Simulation summary

| Compound | System | Theory | Remark | Formation energy of the Si self-interstitial [eV] |
|---|---|---|---|---|
| Si self-diffusion along the Σ9 (221)[1-10] symmetric tilt grain boundary in diamond-cubic Si | net charge 0 e | PBEsol | not checked against measurements | 2.18 |